Calculated properties

Hg3CdSeTe3 [R3m], As substituting for Se, 1/4 substitution
functional: r2SCAN+D4
remark: doubtful
substitutional energy: 1.18 eV

Tl2PdBrCl5 [I4mm]
functional: DFT-PBEsol
cell volume per atom: 25.5 Å^3/atom